Simulation summary

According to r2SCAN, from the Fermi surface, NbCoGe (Pnma, No. 62) has a directionally averaged Drude plasma energy of 1.53 eV.

At the r2SCAN, from the Fermi surface level, Sc13Ni4Ga3 (P4_2/nmc, No. 137) shows a directionally averaged Drude plasma energy of 0.88 eV.

At the r2SCAN, from the Fermi surface level, Ta3ReC2 (P4mm) shows a directionally averaged Drude plasma energy of 5.30 eV.

According to r2SCAN, from the Fermi surface, GaAl2C (P3m1, No. 156) has a directionally averaged Drude plasma energy of 5.44 eV.